Calculated properties

Q: What does optB88-vdW//rev-vdW-DF2 give for CH$_{3}$CH$_{2}$OH* → CH$_{2}$CH$_{2}$OH* + H* on Ir(111) at an hfac precoverage of 1.9 nm⁻² (1.61 nm² cell, hfac: hexafluoroacetylacetonate) (remark: the same calculation in rev-vdW-DF2 missed its lab check on clean surfaces' barriers)?
A: The activation energy (E$_{a}$) relative to the adsorbed reactant state is 0.80 eV and the activation energy of the reverse reaction from the separately adsorbed products is 0.63 eV.

Q: What does rev-vdW-DF2 give for SiH$_{3}$SiH$_{2}$ on TaSi$_{2}$(10$\bar{1}$2) with Si termination and an Ta precoverage of 17.7 per nm² (simulation cell of 1.53 nm² in the surface plane) (remark: the surface itself rearranges; a bond is so stretched that an adsorbate may be little more than its pieces; the layer has a lower arrangement that the search missed)?
A: The net atoms-in-molecules (AIM) charge of the adsorbate is -1.56 e, the ΔWF on adsorption is 0.09 eV and the highest harmonic vibrational frequency of the adsorbate is 2070 cm-1.

Q: What does hybrid DFT (HSE06) give for F on O's site in amorphous In-Zn oxide (In:Zn = 2:1) (at an O site originally bonded to Zn at 1.96 Å, Zn at 2.04 Å, In at 2.13 Å, In at 2.20 Å) (remark: a learned potential made the glass; not checked against measurements; one site in one model)?
A: The Fermi level, counted upwards from the conduction band minimum, at which the ion takes two electrons and parts into a neutral O vacancy and a distant ion (charge +1) is 0.82 eV.

Q: What does HSE06 ΔSCF on r2SCAN geometries give for a N$_\text{O}$-Sr$_\text{Hf}$ pair in HZO (HfZrO$_{4}$) in Pc (polar orthorhombic phase, Hf and Zr in alternate (001) planes, charge +1, on the O site with 2 Hf at 2.04 to 2.13 Å and 1 Zr at 2.17 Å, atom: Sr with 7 O at 2.27 to 2.81 Å and 1 N at 2.41 Å, part of the defect) (remark: such values missed their lab check, which had only other elements)?
A: The ΔE$_{B}$(Sr 3d) relative to Sr_Hf (q = -2) is 1.25 eV.

Q: What does RPBE on rescaled r2SCAN geometries give for diffusion of interstitial I in hafnium nitride (HfN) in Fm$\bar{3}$m (resting state: I_N + kicked-out N) (remark: not checked against measurements; the lowest interstitial has a host atom off its site, which may take a high barrier to reach; the small cell strains the interstitial, raising its energy; the small cell strains the saddle, raising its energy; a lower path may have been missed; reaching this path from the most stable site may cost more)?
A: The migration energy for three-dimensional diffusion excluding zero-point energy is 3.24 eV and the 3D diffusion barrier with r2SCAN zero-point correction is 3.23 eV.

Q: What does HSE06 on r2SCAN+rVV10 geometries give for polar orthorhombic (Pca21) HfO2 with Ca on 6.25% of the cation sites and compensating vacancies on 3.12% of the O sites (clamped to the polar phase's (001) plane at -2% biaxial strain, in its own lowest orientation, one quasi-random Hf30Ca2O62 cell) (remark: not checked against measurements)?
A: The energy relative to the polar orthorhombic Pca2_1 film is -33.4 meV per formula unit.

Q: What does hybrid DFT (HSE06) give for Sn on Hf's site next to W on Hf's site in monoclinic HfO2 in P21/c (charge -2, spin 1, about C1 symmetry, nucleus: Hf with 7 O at 2.04 to 2.24 Å, 3.39 Å from the atom with the most spin) (remark: hardly checked against measurements for such a metal; the isotropic part lacks core polarization)?
A: The ¹⁷⁷Hf HFC principal value A$_{ii}$ (lowest in magnitude) is 8.52 MHz, the ¹⁷⁷Hf A-tensor eigenvalue of intermediate magnitude is 8.98 MHz and the largest-magnitude principal value of the ¹⁷⁷Hf hyperfine tensor is 9.53 MHz.

Q: What does DD-r2SCAN give for the Fe$_\text{La}$ defect in hexagonal lanthanum oxide in P$\bar{3}$m1 (spin state with total moment 4 μB for defect charge -1 and 3 μB for defect charge -2) (remark: it has rearranged away from the named sites; one vibration describes it poorly; from an extrapolated curve; such values missed their lab check)?
A: The Huang–Rhys S of the final charge state -2 after a vertical transition at the geometry of charge state -1 is 68.

Q: What does hybrid DFT (HSE06) give for N replacing O near the interface of SiO$_{2}$ on the polar Al$_{0.25}$Ga$_{0.75}$N surfaces (2.2 Å deep in a-SiO$_{2}$ beyond interface no. 1 (metal-polar Al$_{0.25}$Ga$_{0.75}$N(0001)), site bound to 2 Si) (remark: one site in one model)?
A: The net spin magnetic moment in charge state -1 is 0.00 μ_B, the N–Si bond length, the shortest bond of the N atom, in charge state -1 is 1.755 Å and the IAO charge of the N atom, charge state -1 is -1.10 e.

Task: estimate the RPBE//rev-vdW-DF2 result for SiH$_{3}$/C54-TiSi$_{2}$(111) (Si termination, F precoverage 15.4 nm⁻²) (simulation cell of 1.36 nm² in the surface plane) (remark: the same calculation in rev-vdW-DF2 missed its lab check on clean surfaces; the surface itself rearranges; the layer rearranges into a lower form than its reference; the layer has a lower arrangement that the search missed; may include a further rebuilding of the surface).
Answer: formation energy ΔE$_{f}$ with respect to gaseous SiH$_{4}$ and H$_{2}$ 1.21 eV and change in E$_{ads}$ with respect to the pristine surface (positive = less strongly bound) 1.19 eV

Task: estimate the r2SCAN+rVV10 result for the reaction O-Ni(acac)* + H2O + H2O → O-Ni(OH)* + Hacac + H2O (co-reactant's ligand exchange; following O-H* + Ni(acac)2 → O-Ni(acac)* + Hacac; the grafted Ni is bonded to one O and one OH of the surface) on hydroxylated α-cristobalite SiO$_{2}$(101) with 4.9 single silanols per nm² (1.63 nm² slab cell).
Answer: Ni–O distance for the bond formed in the reaction, in the product 1.80 Å

Task: estimate the rev-vdW-DF2 result for Sc(MeCp)3 adsorbed on Al/Sc-terminated Al3Sc(111) precovered with 6.9 H per nm² (simulation cell of 2.03 nm² in the surface plane) (remark: the surface itself rearranges; the search may have missed a lower arrangement of the layer).
Answer: net atoms-in-molecules (AIM) charge of the adsorbate -0.14 e, ΔWF on adsorption -1.05 eV and highest harmonic vibrational frequency of the adsorbate 3156 cm-1